Simulation summary

Q: What does PET-OMAD-S (machine-learned potential) give for In2Al2GaP4As [Imm2]?
A: The vL (polycrystal) is 5.390 km s⁻¹, the speed of sound (shear waves, polycrystal) is 2.939 km s⁻¹ and the Debye temperature ΘD from the average sound velocity is 344.8 K.

Q: What does r2SCAN give for Ga4P2SbAs [Pm]?
A: The vL (polycrystal) is 5.263 km s⁻¹, the speed of sound (shear waves, polycrystal) is 3.096 km s⁻¹ and the Debye temperature ΘD from the average sound velocity is 360.2 K.

Q: What does PBEsol give for Co4In4Sn2BiSb [Pm]?
A: The vL (polycrystal) is 4.062 km s⁻¹, the speed of sound (shear waves, polycrystal) is 2.033 km s⁻¹ and the Debye temperature ΘD from the average sound velocity is 252.4 K.

Q: What does PET-OMAD-S (machine-learned potential) give for the Ag-In-Bi compound AgInBi [F-43m]?
A: The vL (polycrystal) is 2.533 km s⁻¹, the speed of sound (shear waves, polycrystal) is 0.492 km s⁻¹ and the Debye temperature ΘD from the average sound velocity is 56.58 K.

Q: What does HSE06 give for SrPdIn2Ga2 [Cmc21]?
A: The vL (polycrystal) is 3.603 km s⁻¹, the speed of sound (shear waves, polycrystal) is 1.956 km s⁻¹ and the Debye temperature ΘD from the average sound velocity is 230.0 K.

Q: What does PBEsol give for Cs2NaLiTeSe [I212121]?
A: The vL (polycrystal) is 2.687 km s⁻¹, the speed of sound (shear waves, polycrystal) is 1.470 km s⁻¹ and the Debye temperature ΘD from the average sound velocity is 150.9 K.

Task: estimate the PBEsol result for half-Heusler HfRhAs.
Answer: vL (polycrystal) 4.791 km s⁻¹, speed of sound (shear waves, polycrystal) 2.367 km s⁻¹ and Debye temperature ΘD from the average sound velocity 301.6 K

Q: What does PBEsol give for YSc5C2 [C2/m] (remark: doubtful: it relaxed to a cell whose proportions differ from the given one's by over 8%)?
A: The vL (polycrystal) is 6.159 km s⁻¹, the speed of sound (shear waves, polycrystal) is 3.628 km s⁻¹ and the Debye temperature ΘD from the average sound velocity is 443.3 K.

Q: What does PBEsol give for Y2Ag2Te3S [Cm]?
A: The vL (polycrystal) is 3.611 km s⁻¹, the speed of sound (shear waves, polycrystal) is 1.940 km s⁻¹ and the Debye temperature ΘD from the average sound velocity is 217.3 K.

Task: estimate the PBEsol result for the Ir-Co-Pt compound Ir2Co4Pt [Imm2].
Answer: vL (polycrystal) 5.452 km s⁻¹, speed of sound (shear waves, polycrystal) 3.071 km s⁻¹ and Debye temperature ΘD from the average sound velocity 442.8 K

Task: estimate the PBEsol result for UN2 [Fm-3m].
Answer: vL (polycrystal) 5.830 km s⁻¹, speed of sound (shear waves, polycrystal) 2.974 km s⁻¹ and Debye temperature ΘD from the average sound velocity 434.7 K

Q: What does MACE-MPA-0 (machine-learned potential) give for rubidium ruthenium iodide (Rb2RuI6) [Fm-3m]?
A: The vL (polycrystal) is 1.688 km s⁻¹, the speed of sound (shear waves, polycrystal) is 0.917 km s⁻¹ and the Debye temperature ΘD from the average sound velocity is 87.60 K.

Q: What does PBEsol give for the Hf-Ti-In-Al compound HfTi3In2Al2 [I4mm]?
A: The vL (polycrystal) is 5.247 km s⁻¹, the speed of sound (shear waves, polycrystal) is 2.942 km s⁻¹ and the Debye temperature ΘD from the average sound velocity is 374.0 K.

Task: estimate the PBEsol result for Ba3Sr3S2Te2Se2 [P2/m].
Answer: vL (polycrystal) 3.924 km s⁻¹, speed of sound (shear waves, polycrystal) 2.252 km s⁻¹ and Debye temperature ΘD from the average sound velocity 230.2 K

Q: What does PET-OMat-S (machine-learned potential) give for Ga4Al3In3P4Sb6 [Cm]?
A: The vL (polycrystal) is 4.321 km s⁻¹, the speed of sound (shear waves, polycrystal) is 2.411 km s⁻¹ and the Debye temperature ΘD from the average sound velocity is 263.7 K.

Task: estimate the PET-MAD-S 1.6 (machine-learned potential) result for radium thallium tantalum oxide (Ra2TlTaO6) [Fm-3m].
Answer: vL (polycrystal) 4.643 km s⁻¹, speed of sound (shear waves, polycrystal) 2.659 km s⁻¹ and Debye temperature ΘD from the average sound velocity 350.7 K

Q: What does PET-OMAD-S (machine-learned potential) give for InGa3Al4SbAs7 [P1]?
A: The vL (polycrystal) is 4.773 km s⁻¹, the speed of sound (shear waves, polycrystal) is 2.679 km s⁻¹ and the Debye temperature ΘD from the average sound velocity is 306.7 K.

Task: estimate the PBEsol result for the W-Fe-Ni compound WFe2Ni [I-4m2].
Answer: vL (polycrystal) 5.770 km s⁻¹, speed of sound (shear waves, polycrystal) 3.067 km s⁻¹ and Debye temperature ΘD from the average sound velocity 450.6 K

Task: estimate the PBEsol result for Ta4Ru3RhGa2Al2 [Imm2] (remark: doubtful: it relaxed to a cell whose proportions differ from the given one's by over 8%).
Answer: vL (polycrystal) 5.046 km s⁻¹, speed of sound (shear waves, polycrystal) 2.378 km s⁻¹ and Debye temperature ΘD from the average sound velocity 323.7 K

Q: What does MEAM (force field) give for L12 Pd3Cu?
A: The vL (polycrystal) is 4.678 km s⁻¹, the speed of sound (shear waves, polycrystal) is 2.092 km s⁻¹ and the Debye temperature ΘD from the average sound velocity is 292.9 K.

Q: What does PBEsol give for Zr2Ir2SiGe [Pmn21]?
A: The vL (polycrystal) is 5.572 km s⁻¹, the speed of sound (shear waves, polycrystal) is 3.080 km s⁻¹ and the Debye temperature ΘD from the average sound velocity is 404.4 K.

Task: estimate the MACE-MPA-0 (machine-learned potential) result for manganese rhodium cobalt silicide (MnRhCoSi) [F-43m].
Answer: vL (polycrystal) 6.034 km s⁻¹, speed of sound (shear waves, polycrystal) 2.903 km s⁻¹ and Debye temperature ΘD from the average sound velocity 419.9 K

Q: What does PBEsol give for Fe3Al2B2 [Cmmm]?
A: The vL (polycrystal) is 7.900 km s⁻¹, the speed of sound (shear waves, polycrystal) is 4.629 km s⁻¹ and the Debye temperature ΘD from the average sound velocity is 719.3 K.

Q: What does PBEsol give for the Ta-Nb-W compound TaNb3W8 [Cm]?
A: The vL (polycrystal) is 5.160 km s⁻¹, the speed of sound (shear waves, polycrystal) is 2.720 km s⁻¹ and the Debye temperature ΘD from the average sound velocity is 357.7 K.